DFT results

the aqueous cleavage of the Ge-Ge bond of Ge(GeH3)2(OH)-GeH3 (a cluster model of germanium) by water (helped by NH3) (3 further explicit waters, etchant at 1 mol/L, associative path) was studied in LC-ωPBE-D3(BJ)/SMD//B3LYP-D4 (remark: this method missed its lab check; in ωB97M-V/SMD it lies below a neighboring minimum, so is no barrier from that side), where its relative Gibbs energy of TS1 (Ge-O bond forming and H transfer, 25 °C, separated reactants taken as zero) equals 48.2 kJ/mol.
the aqueous cleavage of the Ge-Si bond of Ge(OH)2F-SiH3 (a cluster model of SiGe) by F⁻ (3 further explicit waters, etchant at 1 mol/L, associative path) was studied in ωB97M-V/SMD//B3LYP-D4 (remark: this method missed its lab check), where its G_rel of the 1st TS (forming Ge–F bond, 25 °C, zero at separated reactants) equals 9.0 kJ/mol.
oxidation of the Si-C bond of Si(OH)2F-CH3 (model cluster, low-k organosilicate) by aqueous PAA (with 3 extra water molecules treated explicitly, 1 mol L⁻¹ etchant, oxidation via a multistep mechanism) was studied in ωB97M-V/C-PCM//B3LYP-D4 (remark: this method missed its lab check; in ωB97M-V/SMD it lies below a neighboring minimum, so is no barrier from that side), where its relative Gibbs energy of TS1 (Si-O bond forming and H transfer, 25 °C, separated reactants taken as zero) equals 72.2 kJ/mol.
cleavage of the SiHF-Si back bond (the Si-Si bond) by aqueous HF and H3O⁺ on an edge of a ten-atom Si cluster capped with H, representing a Si(100) face (3 more waters included explicitly, 1 mol dm⁻³ etchant with its components already associated, proceeds associatively) was studied in r²SCAN-D4/SMD//B3LYP-D4 (remark: this method missed its lab check; in ωB97M-V/SMD it lies below a neighboring minimum, so is no barrier from that side), where its relative Gibbs energy of TS1 (Si-F bond forming and H transfer, 25 °C, separated reactants taken as zero) equals 50.1 kJ/mol.
Within LC-ωPBE-D3(BJ)/SMD//B3LYP-D4, the aqueous cleavage of the Ge-Ge bond of GeH-Ge at a corner of a ten-atom cage cut from germanium and capped with H, as on a (111) face (a cluster model of germanium) by F⁻ (adduct-free direct pathway, 1 M etchant, 3 added explicit waters) (remark: this method missed its lab check; no saddle was found, so a constrained structure stands in for it) is found to have a ΔG(TS1) vs. separated reactants (Ge-F forms, Ge-Ge breaks, 25 °C) of 176.7 kJ/mol.
H3O⁺-assisted Ge–O cleavage by aqueous HF in Ge(OH)F2-OSiH3 (a cluster model of oxidized SiGe) (3 more waters included explicitly, 1 mol dm⁻³ etchant with its components already associated, proceeds associatively) was studied in ωB97M-V/C-PCM//B3LYP-D4 (remark: this method missed its lab check; in ωB97M-V/SMD it lies below a neighboring minimum, so is no barrier from that side), where its relative Gibbs energy of TS1 (Ge-F bond forming and H transfer, 25 °C, separated reactants taken as zero) equals 36.7 kJ/mol and its ΔG‡ of TS3 (step with 2 H transfers) with respect to the separated reactants at 25 °C equals -8.8 kJ/mol.
Within r²SCAN-D4/SMD//B3LYP-D4, the aqueous cleavage of the Al-N bond of Al(OH)2(H2O)-NHAl(OH)2(H2O) (a cluster model of AlN) by HF2⁻ with NH4⁺ (3 further explicit waters, etchant at 1 mol/L, its parts already together, a path on which the metal first binds the new group) (remark: this method missed its lab check; includes the metal's uptake of water; the metal may hold too few waters; forms with a further bridge, which can be much lower, were left out) is found to have a G_rel of the 1st TS (forming Al–F bond, 25 °C, zero at separated reactants) of -12.4 kJ/mol and a Gibbs energy at 25 °C of the second transition state, where the aluminum–fluorine bond forms, referenced to infinitely separated reactants of -27.8 kJ/mol.
Si–N bond cleavage in the silicon nitride cluster model Si(NHSiH3)2F-NHSiH3 by HF with H3PO4 in aqueous solution (3 more waters included explicitly, 1 mol dm⁻³ etchant with its components already associated, proceeds associatively) was studied in ωB97M-V/SMD//B3LYP-D4 (remark: this method missed its lab check; no saddle was found, so a constrained structure stands in for it), where its G_rel of the 1st TS (forming Si–F bond, 25 °C, zero at separated reactants) equals 38.8 kJ/mol.
the aqueous cleavage of the Ta-O bond of TaO(OH)2-OTaO(OH)2 (a cluster model of Ta2O5) by HF2⁻ with NH4⁺ (3 further explicit waters, etchant at 1 mol/L, its parts already together, a path on which the metal first binds the new group) was studied in ωB97M-V/C-PCM//B3LYP-D4 (remark: this method missed its lab check; in ωB97M-V/SMD it lies below a neighboring minimum, so is no barrier from that side; includes the metal's uptake of water; the metal may hold too few waters; forms with a further bridge, which can be much lower, were left out), where its relative Gibbs energy of TS1 (Ta-F bond forming and H transfer, 25 °C, separated reactants taken as zero) equals -109.2 kJ/mol.
Within ωB97M-V/C-PCM//B3LYP-D4, the reaction of H2O2 with WO2(OH)–OWO2OH (model compound for WO3) in water that cleaves the W–O linkage but not the reagent's O–O bond (3 extra explicit H2O, [etchant] = 1 M, incoming ligand coordinates to the metal first) (remark: this method missed its lab check; includes the metal's uptake of water; the metal may hold too few waters; forms with a further bridge, which can be much lower, were left out) is found to have a G_rel of the 1st TS (forming W–O bond, 25 °C, zero at separated reactants) of -49.0 kJ/mol, a Gibbs energy change at 25 °C from the separated reactants to the first intermediate (bond uncleaved, metal bearing a new group other than water) of -74.6 kJ/mol, a Gibbs free energy of the second transition state (H transfer) relative to the separated reactants at 25 °C of -40.2 kJ/mol, a G(INT2) − G(separated reactants) at 25 °C (bond intact, new non-aqua ligand on the metal) of -77.4 kJ/mol and a ΔG(isolated reactants → TS3) at 25 °C with W-O bond breaking and H transfer in TS3 of -41.1 kJ/mol.
the Si-H bond of Si(SiH3)2(OH)-H, a model cluster for silicon, oxidized by aqueous H2O2 in the presence of HF (extra explicit H2O: 3, etchant: 1 M and preassociated, oxidation: multistep) was studied in ωB97M-V/C-PCM//B3LYP-D4 (remark: this method missed its lab check; in ωB97M-V/SMD it lies below a neighboring minimum, so is no barrier from that side), where its relative Gibbs energy of TS1 (Si-O bond forming and H transfer, 25 °C, separated reactants taken as zero) equals 74.8 kJ/mol.
Within ωB97M-V/C-PCM//B3LYP-D4, hydrolytic cleavage of the indium–phosphorus bond of the InP model compound In(OH)2(H2O)-PH2 by H3O⁺ in aqueous acid (3 additional explicit water molecules, 1 M etchant, hydrolysis) (remark: this method missed its lab check; includes the metal's uptake of water; the metal may hold too few waters) is found to have a Gibbs free energy of TS1 relative to the separated reactants (3 H transfers) at 25 °C of 38.5 kJ/mol, a ΔG of INT relative to isolated reactants at 25 °C (bond uncleaved, no new non-water ligand on the metal) of -28.4 kJ/mol and a Gibbs free energy change from the separated reactants to the product complex at 25 °C of -23.8 kJ/mol.
Within PBE0-D3(BJ)/SMD//B3LYP-D4, the aqueous MoO2(OH)-OMoO2OH + NH3 reaction (Mo–O cleavage, MoO3 cluster model) (3 extra explicit H2O, [etchant] = 1 M, incoming ligand coordinates to the metal first) (remark: this method missed its lab check; includes the metal's uptake of water; the metal may hold too few waters; forms with a further bridge, which can be much lower, were left out) is found to have a relative Gibbs energy of TS1 (Mo-N bond forming and H transfer, 25 °C, separated reactants taken as zero) of 21.7 kJ/mol, a Gibbs free energy of the intermediate (bond intact, new non-water ligand on the metal) relative to the separated reactants at 25 °C of -34.0 kJ/mol and a Gibbs free energy change from the separated reactants to the product complex at 25 °C of -8.7 kJ/mol.
Within r²SCAN-D4/SMD//B3LYP-D4, the aqueous cleavage of the Si-O bond of Si-OH at a corner of the cube Si8O12, whose other corners bear H (a cluster model of SiO2) by HF (with 3 extra explicit water molecules and 1 M etchant, via an associative route) (remark: this method missed its lab check) is found to have a relative Gibbs free energy of TS1 (Si-F bond forming and 2 H transfers, 25 °C, separated reactants set to zero) of 50.8 kJ/mol, a ΔG of the first intermediate (adduct) vs. separated reactants at 25 °C of 50.0 kJ/mol, a Gibbs free energy change from the isolated reactants to the second transition state (involving 2 H transfers) at 25 °C of 53.2 kJ/mol, a second-intermediate free energy referenced to the free reactants (adduct, 25 °C) of 45.8 kJ/mol and a Gibbs free energy change from the separated reactants to the product complex at 25 °C of 20.0 kJ/mol.
aqueous Si-F hydrolysis on post-halogen-etch Si (Si(SiH3)3-F cluster) with H3O⁺ as the acid (with 4 extra explicit water molecules and 1 M etchant, via an associative route) was studied in LC-ωPBE-D3(BJ)/SMD//B3LYP-D4 (remark: this method missed its lab check; no saddle was found, so a constrained structure stands in for it; probably too high, as the hydronium must stay beside the bond), where its G_rel of the 1st TS (forming Si–O bond, 25 °C, zero at separated reactants) equals 70.3 kJ/mol.
Within ωB97M-V/SMD//B3LYP-D4, the aqueous oxidation of the Ge-Ge bond of Ge(OGeH3)(GeH3)2-GeH3 (a cluster model of germanium under its native oxide) by HO2⁻ (with 3 extra water molecules treated explicitly, 1 mol L⁻¹ etchant, oxidation via a multistep mechanism) (remark: this method missed its lab check; no saddle was found, so a constrained structure stands in for it) is found to have a G_rel of the 1st TS (forming Ge–O bond, 25 °C, zero at separated reactants) of 21.5 kJ/mol.
Si–N bond cleavage in the silicon nitride cluster model Si(NH2)F2-N(SiH3)2 by HF with HCl in aqueous solution (3 more waters included explicitly, 1 mol dm⁻³ etchant with its components already associated, proceeds associatively) was studied in LC-ωPBE-D3(BJ)/SMD//B3LYP-D4 (remark: this method missed its lab check; in ωB97M-V/SMD it lies below a neighboring minimum, so is no barrier from that side), where its relative Gibbs energy of TS1 (Si-F bond forming and H transfer, 25 °C, separated reactants taken as zero) equals 18.1 kJ/mol and its free energy of the third activated complex (H transfer) relative to the sum of the individual reactant free energies at 25 °C equals -42.0 kJ/mol.
the aqueous cleavage of the Si-N bond of SiF3-NHCH3 (a cluster model of SiCN) by water (3 further explicit waters, in pure water, associative path) was studied in ωB97M-V/C-PCM//B3LYP-D4 (remark: this method missed its lab check; in ωB97M-V/SMD it lies below a neighboring minimum, so is no barrier from that side), where its G_rel of the 1st TS (forming Si–O bond, 25 °C, zero at separated reactants) equals 29.5 kJ/mol and its ΔG‡ of TS3 (step with 2 H transfers) with respect to the separated reactants at 25 °C equals 25.0 kJ/mol.
Within LC-ωPBE-D3(BJ)/SMD//B3LYP-D4, aqueous Sn-O scission with F⁻ as the etching species (Sn(OH)F2-OSn(OH)3 cluster for SnO2) (3 extra explicit H2O, [etchant] = 1 M, incoming ligand coordinates to the metal first) (remark: this method missed its lab check; the vibrations don't confirm a saddle; includes the metal's uptake of water; the metal may hold too few waters; forms with a further bridge, which can be much lower, were left out) is found to have a relative Gibbs energy of TS1 (Sn-F bond forming and H transfer, 25 °C, separated reactants taken as zero) of -95.0 kJ/mol.
the aqueous cleavage of the Si-N bond of Si(NH2)F2-NH2 (a cluster model of silicon nitride) by HF with H3O⁺ (3 further explicit waters, etchant at 1 mol/L, its parts already together, associative path) was studied in r²SCAN-D4/SMD//B3LYP-D4 (remark: this method missed its lab check), where its relative Gibbs energy of TS1 (Si-F bond forming and H transfer, 25 °C, separated reactants taken as zero) equals 11.2 kJ/mol.
Within r²SCAN-D4/SMD//B3LYP-D4, the aqueous Si(OSiH3)F2-OSiH3 + OH⁻ reaction (Si–O cleavage, SiO2 cluster model) (with 2 extra explicit water molecules and 1 M etchant, via an associative route) (remark: this method missed its lab check) is found to have a relative Gibbs energy of TS1 (Si-O bond forming and H transfer, 25 °C, separated reactants taken as zero) of 19.9 kJ/mol, a ΔG of the adduct intermediate with respect to the separate reactants at 25 °C of -60.9 kJ/mol, a ΔG of TS2 vs. separated reactants (Si–O cleavage, 25 °C) of -7.8 kJ/mol and a Gibbs free energy change from the separated reactants to the product complex at 25 °C of -55.2 kJ/mol.
the splitting of the Si-H bond of the SiGeSn model compound Si(SiH3)(SnH3)(OH)-H by the F⁻ anion in water (with 3 extra explicit water molecules and 1 M etchant, via an associative route) was studied in PBE0-D3(BJ)/SMD//B3LYP-D4 (remark: this method missed its lab check; no saddle was found, so a constrained structure stands in for it), where its G_rel of the 1st TS (forming Si–F bond, 25 °C, zero at separated reactants) equals 39.0 kJ/mol.
Within PBE0-D3(BJ)/SMD//B3LYP-D4, the oxidation of the Ge–Si bond in the SiGe cluster model GeH2(SiH3)-SiH3 by H2O2 in aqueous solution (with 4 extra water molecules treated explicitly, 1 mol L⁻¹ etchant, oxidation via a multistep mechanism) (remark: this method missed its lab check; no saddle was found, so a constrained structure stands in for it) is found to have a G_rel of the 1st TS (forming Si–O bond, 25 °C, zero at separated reactants) of 97.4 kJ/mol.
Within PBE0-D3(BJ)/SMD//B3LYP-D4, HO2⁻ attack on the Ti-N bond of Ti(OH)3-NH2 in water, with the O-O bond of HO2⁻ kept intact (cluster model of an oxidised Ti nitride surface) (3 extra explicit H2O, [etchant] = 1 M, incoming ligand coordinates to the metal first) (remark: this method missed its lab check; includes the metal's uptake of water; the metal may hold too few waters) is found to have a relative Gibbs free energy of TS1 (Ti-O bond forming and 2 H transfers, 25 °C, separated reactants set to zero) of -12.9 kJ/mol, a ΔG of TS2 vs. separated reactants (Ti–N cleavage, 25 °C) of -33.1 kJ/mol and a Gibbs free energy change from the separated reactants to the product complex at 25 °C of -80.8 kJ/mol.
Si–Br bond cleavage by F⁻ in Si(SiH3)3–Br (a cluster model of halogen-etched silicon) in aqueous solution (with 2 extra explicit water molecules and 1 M etchant, via an associative route) was studied in PBE0-D3(BJ)/SMD//B3LYP-D4 (remark: this method missed its lab check; no saddle was found, so a constrained structure stands in for it; in ωB97M-V/SMD it lies below a neighboring minimum, so is no barrier from that side), where its G_rel of the 1st TS (forming Si–F bond, 25 °C, zero at separated reactants) equals 28.9 kJ/mol.
the aqueous oxidation of the Si-C bond in SiF3-CH2SiH3, a cluster model of SiC or SiCO, by H2O2 with F⁻ (extra explicit H2O: 3, etchant: 1 M and preassociated, oxidation: multistep) was studied in LC-ωPBE-D3(BJ)/SMD//B3LYP-D4 (remark: this method missed its lab check; no saddle was found, so a constrained structure stands in for it; in ωB97M-V/SMD it lies below a neighboring minimum, so is no barrier from that side), where its G_rel of the 1st TS (forming Si–F bond, 25 °C, zero at separated reactants) equals 21.1 kJ/mol.
the aqueous-phase reaction of HF, aided by H3O⁺, with the silicon nitride model compound SiF3-NHSiF3 to break the Si–N bond (3 more waters included explicitly, 1 mol dm⁻³ etchant with its components already associated, proceeds associatively) was studied in PBE0-D3(BJ)/SMD//B3LYP-D4 (remark: this method missed its lab check; in ωB97M-V/SMD it lies below a neighboring minimum, so is no barrier from that side), where its relative Gibbs energy of TS1 (Si-F bond forming and H transfer, 25 °C, separated reactants taken as zero) equals 30.4 kJ/mol.
Within r²SCAN-D4/SMD//B3LYP-D4, the Hf-O bond-breaking reaction in wet etching of Hf silicate by aqueous HF (cluster model HfF3-OSi(OH)3) (3 extra explicit H2O, [etchant] = 1 M, incoming ligand coordinates to the metal first) (remark: this method missed its lab check; includes the metal's uptake of water; the metal may hold too few waters; forms with a further bridge, which can be much lower, were left out) is found to have a relative Gibbs energy of TS1 (Hf-F bond forming and H transfer, 25 °C, separated reactants taken as zero) of -45.3 kJ/mol, a Gibbs energy change at 25 °C from the separated reactants to the first intermediate (bond uncleaved, metal bearing a new group other than water) of -82.9 kJ/mol, a G(INT2) − G(separated reactants) at 25 °C (bond intact, new non-aqua ligand on the metal) of -91.8 kJ/mol and a Gibbs free energy change from the isolated reactants to transition state 3 (hafnium–oxygen bond scission) at 25 °C of -69.4 kJ/mol.
Ge–Ge oxidation in GeH(OH)2–GeH3 (Ge cluster model) by ClO⁻(aq) (with 3 extra water molecules treated explicitly, 1 mol L⁻¹ etchant, oxidation via a multistep mechanism) was studied in ωB97M-V/SMD//B3LYP-D4 (remark: this method missed its lab check; no saddle was found, so a constrained structure stands in for it; in ωB97M-V/SMD it lies below a neighboring minimum, so is no barrier from that side), where its G_rel of the 1st TS (forming Ge–O bond, 25 °C, zero at separated reactants) equals 32.6 kJ/mol.
Within ωB97M-V/SMD//B3LYP-D4, Ge–Ge bond scission by NH2O⁻ in water for the germanium model cluster GeH(GeH3)(OH)–GeH3 (with 3 extra explicit water molecules and 1 M etchant, via an associative route) (remark: this method missed its lab check; no saddle was found, so a constrained structure stands in for it) is found to have a G_rel of the 1st TS (forming Ge–O bond, 25 °C, zero at separated reactants) of 22.6 kJ/mol.
Within PBE0-D3(BJ)/SMD//B3LYP-D4, the oxidation of the In–Sb bond in the InSb cluster model InCl2(H2O)-SbH2 by H2O2 in aqueous solution (with 3 extra water molecules treated explicitly, 1 mol L⁻¹ etchant, oxidation via a multistep mechanism) (remark: this method missed its lab check; includes the metal's uptake of water; the metal may hold too few waters) is found to have a relative Gibbs free energy of TS1 (In-O bond forming and 2 H transfers, 25 °C, separated reactants set to zero) of 59.4 kJ/mol, a Gibbs free energy of the intermediate (bond intact, new non-water ligand on the metal) relative to the separated reactants at 25 °C of 31.3 kJ/mol and a G(TS2) − G(separated reactants) at 25 °C (TS2: Sb–O formation, In–Sb and O–O cleavage) of 108.0 kJ/mol.
Within PBE0-D3(BJ)/SMD//B3LYP-D4, Si cluster model SiH(SiH3)(OH)-H undergoing Si-H oxidation by H2O2 in water (with 3 extra water molecules treated explicitly, 1 mol L⁻¹ etchant, oxidation via a multistep mechanism) (remark: this method missed its lab check; in ωB97M-V/SMD it lies below a neighboring minimum, so is no barrier from that side) is found to have a relative Gibbs energy of TS1 (Si-O bond forming and H transfer, 25 °C, separated reactants taken as zero) of 65.0 kJ/mol.